First-principles data

Cu2GeS2Te (Imm2), S-site As, 1 in 10 | DFT-HSE06 | substitution energy E_sub: 1.7 eV
Sn6CuAg5 (R-3) | PET-MAD-S 1.6 (machine-learned potential) | θD from the mean sound velocity: 143.6 K
YRh4B4 (P42/nmc), B-site Ga, 1 in 16 | DFT-HSE06 | substitution energy E_sub: 0.1 eV
CoPd2Ni5 (Immm) | DFT-PBEsol | longitudinal wave speed cL in a polycrystal: 5.467 km/s | shear sound speed (polycrystalline): 2.536 km/s | θD from the mean sound velocity: 374.6 K
(110)-oriented Au2Al surface (Fm-3m), 12.7 Å film | r2SCAN+SOC (remark: doubtful: it includes the strain energy of another functional's geometry) | γ_surf: 1.0 J m-2
PbRu2O6 (P-31m), (11-20) surface, 10.5 Å film | DFT-PBEsol | vacuum work function: 5.4 eV
(100)-oriented SrMg2AuGa surface (I4mm), 8.9 Å film | r2SCAN+SOC | γ_surf: 0.9 J m-2
(010)-oriented MgZnSe2 surface (Pmc21), 7.1 Å film | r2SCAN+D3(BJ)+SOC | CBM depth below vacuum: 3.3 eV
(110)-oriented Mg4ZnIn5 surface (P4/mmm), 4.5 Å film | DFT-PBEsol (remark: doubtful) | density of electronic states g(E) within roughly 0.2 eV on either side of the Fermi level: 0.544 states/eV per atom
Mn4CoCu3Zn8 (Fmmm) | SevenNet-0 (machine-learned potential) (remark: doubtful: it relaxed to a cell whose proportions differ from the given one's by over 8%) | average volume per atom: 13 Å³ per atom
Ba3CaTe4 (Cmmm), neutral O interstitial, 32-atom cell | HISS | calculated widest DOS gap near the Fermi level EF: 2.558 eV | calculated HOMO-LUMO gap: 2.558 eV
Nb3In (Pm-3n) | MS-B86bl | calculated Eg: 0.0 eV; vs measured: band gap = 0 eV (a metal, no gap)
U2SbN2 (I4/mmm) | DFT-PBEsol | lattice parameter along the a axis: 3.818 Å | c-axis length: 12.10 Å; vs measured: a = 3.894, c = 12.337 Å ((Na,Bi)2O2Cl type)
PbZn3SSe3 (Pmm2) | DFT-PBEsol (remark: doubtful) | directionally averaged hole effective mass (harmonic mean): 0.670 m_0
BaO2 (Cmce), neutral vacant O site (site 2 of 2), 24-atom cell, O-rich | r2SCAN+D3(BJ)-ATM | defect formation enthalpy ΔHf: 1.0 eV
(100)-oriented BaSn2Te3 surface (C2/c), 14.0 Å film | DFT-HSE06 | γ_surf: 0.2 J m-2
SrMg3La2 (P4/mmm), (101) surface, 15.1 Å film | PET-OMat-S (machine-learned potential) | γ_surf: 0.7 J m-2
Ba3Sn8Bi (P3m1) | MACE-MPA-0 (machine-learned potential) | compression modulus: 35 GPa
YPd6Cu6 (C2/m), neutral Pd antisite on the Cu site (site 2 of 2), 26-atom cell, from the pure elements | DFT-PBEsol | defect formation enthalpy ΔHf: 0.2 eV
full-Heusler MnFe2Si, Fe-site As, 1 in 16 | PBEsol+DMFT | maximum long-time d-shell magnetic moment in the paramagnetic phase: 2.847 μB | largest equal-time local magnetic moment of any d shell: 3.151 μB
Mn3GeC (I4/mcm), O substituting for C, 1 in 8 | PBEsol+DMFT | maximum long-time d-shell magnetic moment in the paramagnetic phase: 1.542 μB | largest equal-time local magnetic moment of any d shell: 2.503 μB
AuCuF6 (P21/c) | DFT-HSE06 (remark: doubtful) | me*: 0.58 m_0
Ti5Nb5Si6 (Cm), neutral Si vacancy (site 2 of 4), 48-atom cell | DFT-HSE06 | density of electronic states g(E) within roughly 0.4 eV on either side of the Fermi level: 0.537 states/eV per atom
CaCo2Si2, (100) slab, about 10 Å thick | MS0 | density of electronic states g(E) within roughly 0.2 eV on either side of the Fermi level: 0.514 states/eV per atom
Zr4Rh4In3Ga (Imm2) | DFT-PBEsol | ΔEf: -0.5 eV per atom
NiAu, (001) slab, about 14 Å thick | DFT (LDA) | calculated Eg: 0.0 eV
Y3MnAl3Ge2 (P-62m), (10-10) surface, 6.0 Å film | MS0 (remark: not the ground state) | net spin moment: 0.4 μB per atom
Ti2Au (I4/mmm), neutral H interstitial, 27-atom cell, Ti-rich | DFT-PBEsol | defect formation enthalpy ΔHf: -0.6 eV
HfS3 (P21/m), S-site Ru (site 2 of 3), 4.17% Ru | r2SCAN+rVV10 | net μ_spin per cell: 2 μB | highest spin moment of any atom: 1.238 μB
AuSb (Fm-3m), neutral Ar interstitial, 32-atom cell | v2-sregTM (remark: doubtful: the cells may differ in a second way, such as a distortion that only some of them made, so their differences needn't come from the stated change) | density of electronic states g(E) within roughly 0.4 eV on either side of the Fermi level: 0.378 states/eV per atom
ScCl (R-3m), 2D slab, 1 layer | rVV10 | cleaving energy: 0.3 J m-2
Sc8AgGa2 (C2/m), neutral vacant Sc site (10-fold site), 33-atom cell | DFT-PBEsol | average outward breathing displacement of the defect's nearest neighbours: -0.212 Å | maximum atomic displacement in the host lattice: 0.852 Å